[EAM (force field)] MgAg₄Al₂ [R3̄m] (remark: doubtful: it relaxed to a cell whose proportions differ from the given one's by over 8%): frequency of the lowest Γ-point optical mode (negative values denote imaginary frequencies) = 74.87 1/cm
[DFT (r2SCAN)] ordered Sc₀.₇₅In₀.₂₅N [Cmmm], V_Sc[0] defect (site 2 of 3), 32-atom supercell (remark: doubtful: the moment doesn't fit the electron count, so bands are partly filled on this k-mesh): theoretical width of the largest electronic gap close to EF = 0.788 eV, theoretical highest occupied to lowest unoccupied eigenvalue gap = 0.000 eV
[r2SCAN+SOC] La2Pt4ZnGa3 [P-4m2]: density of states N(E) averaged over approximately EF ± 0.4 eV = 0.608 states/eV per atom
[hybrid DFT (HSE06)] ordered SrZr₀.₅Ti₀.₅O₃(100) slab [I4/m], 8.4 Å slab: theoretical Eg^dir = 4.490 eV
[DFT (r2SCAN)] YbCuAl₂ [C2/m], Al_Yb[0] defect (20-fold site), supercell size: 36 atoms, reference: pure elements (remark: doubtful: it includes the strain energy of another functional's geometry): E_form = 2.71 eV
[SCAN] Mg₆YAg₄ [P6̄m2], Li_Mg defect (4-fold site), site fraction 1/18 (remark: doubtful: it includes the strain energy of another functional's geometry): energy of substitution = 0.10 eV
[r2SCAN+SOC] B2 VRu: formation energy per atom = -0.28 eV per atom
[DFT (r2SCAN)] La₂PtPd₅ [Pbam], La_Pd[0] defect (site 3 of 3), 32-atom supercell: average outward displacement of the defect's nearest neighbors = 0.128 Å, max. displacement of host atoms = 0.649 Å